Crystal & Symmetry & Case & Method & Remark & Result \\
\hline
Mg$_3$Zn$_4$S$_6$Se & P1, No. 1 & neutral magnesium vacancy (VMg) (site 1 of 3), 28-atom cell, from the pure elements & DFT (PBEsol) & - & E$_{form}$ 5.67 eV \\
β-platinum diiodide(010) slab & P2$_1$/c, No. 14 & 12.8 Å film & DFT (PBE) & doubtful: it includes the strain energy of another functional's geometry & surface energy 0.39 J/m^2 \\